Computed values

r2SCAN+rVV10 gives MgCp2 adsorbed on hydroxylated monoclinic HfO2(001), with 7.6 bridging OH per nm² (coverage 0.95 × 10¹⁴ cm⁻², molecular state) (remark: partly dissociated, with a bond stretched by over 18%) a shortest bond from adsorbate Mg to surface O of 2.06 Å, a largest change in Mg-C bond length on adsorption of 1.411 Å and a largest change in C-C bond length on adsorption of -0.015 Å.